DFT results

Formula & Symmetry & System & Method & Remark & Isotropic ⁷⁷Se hyperfine coupling constant [MHz] & ⁷⁷Se anisotropic HFCC A_dip (A∥ = A_iso + 2A_dip) [MHz] \\
\hline
monoclinic HfO2 & P21/c & Se on O's site, charge +1, spin 1/2, on the O site with 3 Hf at a mean 2.08 Å, about C1 symmetry, nucleus: Se with 2 O at 2.44 to 2.55 Å and 4 Hf at 2.49 to 2.91 Å, part of the defect and with the most spin & PBEsol on HSE06 geometries & this charge is never the stable one; the isotropic part lacks core polarization; in a test radical the isotropic part was over 25% off the all-electron value & 16.0 & 285 \\